DFT results

WC predicts that luzonite-type InGa₃P₄ (remark: doubtful: it includes the strain energy of another functional's geometry) has a mixing energy relative to InP and GaP in the F4̄3m structure of 20.94 meV per atom.